DFT results

aqueous [Sn(C3H2O4)2]²⁻, seesaw, singlet, ligand bound by 4 carboxyl O; ligand, in any protonation state: malonate by ωB97M-V/SMD//B3LYP-D4 with no outer waters => smallest Wiberg bond index for carboxy O atoms bound to Sn 0.32, largest Wiberg bond index between Sn and a carboxyl O of the ligand 0.42